First-principles data

Q: What does HISS give for Os at the Hf position in monoclinic hafnium dioxide (P2_1/c, no. 14) (M_tot = 2 μ_B at q = +2, M_tot = 3 μ_B at q = +1) (remark: a lower electronic state was found; the carrier changes its orbital on the way; the host also self-traps holes; such barriers missed their lab check, and real ones can be far lower)?
A: The Marcus-theory energy barrier to hole capture, initial charge +1 is 0.00 eV.

Task: estimate the HSE result for the N–vacancy pair in silicon-I (M_tot = 1 μ_B at q = 0, M_tot = 0 μ_B at q = -1) (remark: the spin is unsure; other motions may carry the capture; the carrier moves to other atoms on the way, and a lower barrier may exist; such barriers missed their lab check, and real ones can be far lower).
Answer: Marcus-theory energy barrier to hole capture, initial charge -1 0.25 eV

Q: What does HISS give for a N-on-Si antisite in beta-silicon nitride (M_tot = 1 μ_B at q = +2, M_tot = 0 μ_B at q = +1) (remark: a lower electronic state was found; one vibration describes it poorly; from an extrapolated curve; such barriers missed their lab check, and real ones can be far lower)?
A: The Marcus-theory energy barrier to hole capture, initial charge +1 is 0.17 eV.

Q: What does r²SCAN give for a Pt interstitial in hexagonal gallium(III) nitride (M_tot = 0 μ_B at q = +2, M_tot = 1 μ_B at q = +1) (remark: other motions may carry the capture; such barriers missed their lab check, and real ones can be far lower)?
A: The Marcus activation energy for electron capture by the defect in charge state +2 is 0.66 eV.

Task: estimate the HSE result for Ni at the Si position in zinc blende Si0.5Ge0.5 (ordered alloy, total magnetic moment 2 μB for q = 0 and 1 μB for q = -1) (remark: the same atoms are lower as another defect; the spin is unsure; such barriers missed their lab check, and real ones can be far lower).
Answer: Marcus activation energy for electron capture by the defect in charge state 0 0.64 eV and Marcus-theory energy barrier to hole capture, initial charge -1 0.10 eV

Q: What does r²SCAN give for a silicon divacancy in 4H-silicon carbide (kk configuration on Si sites, total magnetic moment 2 μ_B for q = 0 and 3 μ_B for q = -1) (remark: the same atoms are lower as another defect; the spin is unsure; may be a broken-symmetry spin state; such barriers missed their lab check, and real ones can be far lower)?
A: The Marcus-theory energy barrier to hole capture, initial charge -1 is 0.74 eV.

Q: What does HISS give for a silicon–oxygen divacancy in α-quartz silicon dioxide (spin-polarized, total moment 0 μB at charge state +2 and 1 μB at charge state +1, not the lowest-energy structure but a metastable one at charge state +1) (remark: one charge is never the lowest (negative U); such barriers missed their lab check, and real ones can be far lower)?
A: The Marcus activation energy for electron capture by the defect in charge state +2 is 0.50 eV, the E_b,p (classical, CC diagram, q = +1 before capture) is 0.85 eV and the Marcus-theory energy barrier to hole capture, initial charge +1 is 0.26 eV.